DFT results

GFN1-xTB (tight binding) predicts that titanium monocarbide (space group P6_3/mmc) (-2% biaxial strain in the (10-10) plane) has an E(ε) − E(0) of 5.851 meV per atom and an average in-plane normal stress (+ tensile, − compressive) of -4.130 GPa. DFT (PBE) predicts that Sn4Ge3 (space group C2/m) (+2.4% biaxial strain in the (010) plane) (remark: doubtful) has an E(ε) − E(0) of 2.664 meV per atom. vdW-DF-cx gives antiperovskite Ti3InN (+2.25% uniaxial strain along [110], other dimensions held) an E(ε) − E(0) of 4.038 meV per atom and an applied uniaxial stress (σ > 0 for tension) of 4.080 GPa. PET-MAD-S 1.6 (machine-learned potential) predicts that delta′-dititanium nitride (-2.4% biaxial strain in the (001) plane) has an E(ε) − E(0) of 19.62 meV per atom and an average in-plane normal stress (+ tensile, − compressive) of -10.96 GPa. LAK gives rutile stannic oxide (+2.4% biaxial strain in the (001) plane) an E(ε) − E(0) of 12.99 meV per atom and an average in-plane normal stress (+ tensile, − compressive) of 7.123 GPa. DFT (PBE) gives zirconium silicon sulfide (space group P4/nmm) (+0.8% uniaxial strain along [100]) an E(ε) − E(0) of 0.697 meV per atom and an applied uniaxial stress (σ > 0 for tension) of 1.702 GPa. DFT (PBEsol) predicts that Rb2Pd3Se4 (space group Fddd) (+1.5% biaxial strain in the (001) plane, other dimensions held) has an E(ε) − E(0) of 2.505 meV per atom and an average in-plane normal stress (+ tensile, − compressive) of 1.029 GPa. EAM (force field) gives TiTa (space group Cmmm) (-0.8% uniaxial strain along [100]) an E(ε) − E(0) of 0.235 meV per atom and an applied uniaxial stress (σ > 0 for tension) of -0.521 GPa. CHGNet 0.3.0 (machine-learned potential) predicts that NaCuSe (space group P4/nmm) (-1% uniaxial strain along [110]) has an E(ε) − E(0) of 0.158 meV per atom and an applied uniaxial stress (σ > 0 for tension) of -0.263 GPa. PET-OMAD-S (machine-learned potential) predicts that willemite-II silicon nitride (+2.4% biaxial strain in the (111) plane) has an E(ε) − E(0) of 19.36 meV per atom and an average in-plane normal stress (+ tensile, − compressive) of 13.11 GPa. EAM (force field) gives Zr5CuPb3 (space group P6_3/mcm) (-1% biaxial strain in the (0001) plane) (remark: doubtful: it relaxed to a cell whose proportions differ from the given one's by over 8%) an E(ε) − E(0) of 1.229 meV per atom and an average in-plane normal stress (+ tensile, − compressive) of -0.769 GPa. PBE+SOC predicts that marcasite-type ruthenium diarsenide (space group Pnnm) (+0.75% uniaxial strain along [010]) has an E(ε) − E(0) of 0.981 meV per atom and an applied uniaxial stress (σ > 0 for tension) of 2.433 GPa. DFT (PBE) gives a sheet of Mg2SiSe6S (-1.5% biaxial strain in its plane) (remark: doubtful: the cells may differ in a second way, such as a distortion that only some of them made, so their differences needn't come from the stated change) an E(ε) − E(0) of 21.14 meV per atom and an average in-plane stress σ_2D (+ tensile, − compressive) of 1.613 N/m. MACE-MPA-0 (machine-learned potential) predicts that KInS2 (space group R-3m) (-0.75% biaxial strain in the (0001) plane) has an E(ε) − E(0) of 0.917 meV per atom and an average in-plane normal stress (+ tensile, − compressive) of -0.807 GPa. DFT-LDA predicts that InBN2 (space group Cm) (+1% uniaxial strain along [010]) has an E(ε) − E(0) of 1.678 meV per atom and an applied uniaxial stress (σ > 0 for tension) of 4.910 GPa. AM05 gives MgCd2SSe2 (space group Imm2) (-3.6% biaxial strain in the (001) plane) an E(ε) − E(0) of 11.21 meV per atom and an average in-plane normal stress (+ tensile, − compressive) of -1.859 GPa. DFT (PBEsol) predicts that Ga8SnGeO16 (space group P-1) (-2% biaxial strain in the (010) plane) has an E(ε) − E(0) of 8.176 meV per atom and an average in-plane normal stress (+ tensile, − compressive) of -5.732 GPa. non-SCC DFTB (tight binding) predicts that high quartz (silicon dioxide) (+1% biaxial strain in the (11-20) plane) has an E(ε) − E(0) of 1.768 meV per atom and an average in-plane normal stress (+ tensile, − compressive) of 2.187 GPa. PET-MAD-S 1.6 (machine-learned potential) predicts that SrPbHfTiO6 (space group Pmm2) (-3.6% uniaxial strain along [100]) has an E(ε) − E(0) of 12.54 meV per atom and an applied uniaxial stress (σ > 0 for tension) of -8.290 GPa. optB88-vdW predicts that a 2D sheet of lead(II) selenide (+2.4% biaxial strain in its plane) has an E(ε) − E(0) of 11.31 meV per atom and an average in-plane stress σ_2D (+ tensile, − compressive) of 1.417 N/m. DFT (PBEsol) predicts that NaZnP (space group P4/nmm) (-1.5% uniaxial strain along [001]) has an E(ε) − E(0) of 1.122 meV per atom and an applied uniaxial stress (σ > 0 for tension) of -1.139 GPa. MACE-MPA-0 (machine-learned potential) gives CoCu (space group P3m1) (-0.75% biaxial strain in the (0001) plane) an E(ε) − E(0) of 1.540 meV per atom and an average in-plane normal stress (+ tensile, − compressive) of -2.942 GPa. DFT-LDA predicts that Pb2SSe (space group R-3m) (-0.5% uniaxial strain along [1-100]) has an E(ε) − E(0) of 0.148 meV per atom and an applied uniaxial stress (σ > 0 for tension) of -0.307 GPa. optB88-vdW predicts that ZrTiS4 (space group P-3m1) (+5.4% shear strain between [0001] and [1-100]) has an E(ε) − E(0) of 2.344 meV per atom and a shear stress of 0.617 GPa.